Computed values

## MgO (Fm-3m)
r²SCAN results
hole mass (harmonic mean over directions): 0.894 m_e